Calculated properties

r²SCAN run on DyAl2Si2 (P-3m1) (remark: 4f levels left out) finished: calculated E_gap = 0.0 eV
a calculation of effective masses (r2SCAN on HSE06's structure, without spin-orbit coupling) run on CuGa2Si2As5 (C2) finished: average effective mass of holes = 0.43 m0, electron density-of-states effective mass = 0.27 m0, lightest principal electron mass = 0.16 m0, largest principal value of the conduction-band effective mass tensor = 0.21 m0, vertical energy gap from the conduction band edge to the next band up = 0.22 eV, density of states effective mass of holes mdh = 0.90 m0
r²SCAN run on SrHgS2 (I4_1/amd) finished: net magnetization = 0.0 μB per atom
PBEsol+DMFT at 600 K, paramagnetic run on InCrO3 (R-3), double counting: following, kelvin: 600 finished: calculated paramagnetic-phase band gap from dynamical mean-field theory = 2.8 eV, largest long-lived local moment along one axis in paramagnetic DMFT = 2.9 Bohr magnetons, largest equal-time local moment ⟨m_z²⟩^(1/2) from dynamical mean-field theory (DMFT) = 3.07 Bohr magnetons
HSE run on PbAl(OH)2F3 (P-1) finished: calculated direct band gap = 6.13 eV
phonons alone in PBEsol, at 300 K run on RbLa3Te4 (R-3m) finished: electron MFP at 300 K = 4.6 nm
r²SCAN run on Nb5SeS (I4mm) finished: mean atomic volume = 18 Å3/atom
r²SCAN run on KNi2In6Ga3 (P6/mmm) finished: mass density = 6.89 g/cm³, cohesion energy = 3.00 eV atom⁻¹, DOS at EF = 0.249 per eV per atom
r²SCAN run on CaSb2O6 (P63/mcm) finished: electron density-of-states effective mass = 0.44 m0, lightest principal electron mass = 0.41 m0, largest principal value of the conduction-band effective mass tensor = 0.54 m0, vertical energy gap from the conduction band edge to the next band up = 1.06 eV, density of states effective mass of holes mdh = 4.27 m0, smallest principal effective mass of holes = 1.10 m0
the Bethe-Salpeter equation (on r2SCAN's bands) run on YAg2ScF12 (P-1) finished: lowest singlet exciton binding energy from the Bethe–Salpeter equation = 2.851 eV, splitting between the lowest singlet and the lowest bright exciton = 1224 meV, total oscillator strength density of the lowest-lying bright exciton = 0.22 per nm³, polarization-maximized oscillator strength of the lowest bright excitonic transition = 0.7 per nm³, singlet–triplet energy gap ΔEST = 494.1 meV
HSE run on BiInSe3 (R3m) finished: calculated direct band gap = 1.60 eV
HSE run on HfSnS3 (R-3) finished: calculated E_gap = 1.1 eV
r²SCAN run on Li2TiGeO5 (Pmn2_1) finished: calculated E_gap = 4.1 eV
optB86b-vdW run on NaNbBr2Cl6 (P-1) finished: mean atomic volume = 29 Å3/atom
r²SCAN run on TiO(SO4) (Cc) (remark: without LO-TO splitting) finished: highest-frequency Γ mode without LO–TO splitting = 1201 1/cm
r²SCAN run on MgCd7O8 (P3m1) finished: E_form = -1.4 eV atom⁻¹